| formula | system | theory | remark | harmonic wavenumber [cm-1] |
|---|---|---|---|---|
| α-cristobalite SiO2(101) slab bearing 4.9 single silanols (≡Si-OH) per square nanometer of surface | band of the bend of OH bonded to Mo (the higher in wavenumber of 2 such; one mode per cell) at the reacting site after the step O-MoCl3(OH)* + H2O → O-MoCl2(OH)2* + HCl (earlier: MoCl5 binds at O-H and loses Cl as HCl, then H2O replaces the grafted group's Cl with OH, releasing HCl), cell area 1.6 nm² | rev-vdW-DF2 | such values missed their lab check in r2SCAN+rVV10; the product may have lower forms | 1113 |